First-principles data

AgInGa4Te8 (C2), As substituting for Te (site 1 of 4), 6.25% As; r²SCAN; calculated widest gap in the density of states around EF 0.671 eV; calculated HOMO-LUMO energy gap ΔEHL 0.000 eV
AgNCO (P2_1/m), neutral O vacancy defect, supercell size: 32 atoms; evGW0@PBEsol; calculated widest gap in the density of states around EF 4.030 eV; calculated HOMO-LUMO energy gap ΔEHL 4.030 eV
cinnabar CdTe (P3121), Se substituting for Te, 1 in 12; sX-LDA; calculated widest gap in the density of states around EF 0.706 eV; calculated HOMO-LUMO energy gap ΔEHL 0.706 eV [measured: undoped CdTe (phase not stated): band gap = 1.5 eV (unstressed)]
chalcopyrite copper aluminum ditelluride, substitutional Ag on the Al site, 25% Ag-doped; r²SCAN; calculated widest gap in the density of states around EF 1.288 eV; calculated HOMO-LUMO energy gap ΔEHL 0.000 eV [measured: undoped CuAlTe2 (chalcopyrite, I-42d): band gap = 2.06 eV (300 K)]
MgCd2Hg4Te7 (Cm); B3LYP; calculated widest gap in the density of states around EF 1.048 eV; calculated HOMO-LUMO energy gap ΔEHL 1.048 eV
HgZn3Te4 (Pmn2_1), substitutional S on the Te site (site 1 of 3), on 1 of 16 sublattice sites; GGA-PBEsol; calculated widest gap in the density of states around EF 0.641 eV; calculated HOMO-LUMO energy gap ΔEHL 0.641 eV
SnClI (Pnma), substitutional Br on the Cl site, on 1 of 8 sublattice sites; r²SCAN+rVV10; calculated widest gap in the density of states around EF 2.646 eV; calculated HOMO-LUMO energy gap ΔEHL 2.646 eV
RbGaF3 (P1); LC-ωPBE; calculated widest gap in the density of states around EF 11.45 eV; calculated HOMO-LUMO energy gap ΔEHL 11.45 eV